{"compound": "SiH3F", "space_group": "P21/c", "system": "+1.5% shear strain between [001] and [010]", "method": "rVV10", "remark": "doubtful: the differences between the cells may be largely numerical noise or rounding", "computed smallest direct gap [eV]": 5.830}
{"compound": "cubic Ag2HfSeO6", "space_group": "No. 225", "system": "in the Ag2HfTeO6 lattice", "method": "GW (G0W0 from HSE06)", "computed smallest direct gap [eV]": 2.909}
{"compound": "monoclinic BClBrI", "space_group": "No. 11", "system": "ε_biax = +0.5% in the (010) plane", "method": "MGGAC", "computed smallest direct gap [eV]": 4.552}
{"compound": "tetragonal In5AsSb4", "space_group": "No. 82", "method": "TASK", "computed smallest direct gap [eV]": 0.274}
{"compound": "orthorhombic KAgO2", "space_group": "No. 47", "method": "evGW@r2SCAN", "computed smallest direct gap [eV]": 3.938}
{"compound": "Ba2SrMoO6", "space_group": "Fm-3m", "method": "LDA", "computed smallest direct gap [eV]": 2.228}
{"compound": "monoclinic Sr3MoO6", "space_group": "No. 12", "system": "at 20 GPa", "method": "CAM-B3LYP", "computed smallest direct gap [eV]": 7.330, "median energy of the optical transitions [eV]": 13.43}
{"compound": "monoclinic CI3F3Ge", "space_group": "No. 12", "method": "HSE06+D3(BJ)", "computed smallest direct gap [eV]": 2.812}
{"compound": "cubic Cs3SO4H", "space_group": "No. 215", "system": "+1% [111] uniaxial strain", "method": "DD-PBE0", "computed smallest direct gap [eV]": 5.800}
{"compound": "C4H6O2Se2", "space_group": "P-1", "system": "on the lattice of C4H6O2S2", "method": "TASK", "computed smallest direct gap [eV]": 2.299}
{"compound": "PbSiO3", "space_group": "Pm-3m", "method": "HSE06", "computed smallest direct gap [eV]": 4.277, "hole mass (harmonic mean over directions) [m_e]": 0.482}
{"compound": "La2Zr2O7", "space_group": "P21", "method": "HSE06", "computed smallest direct gap [eV]": 5.545}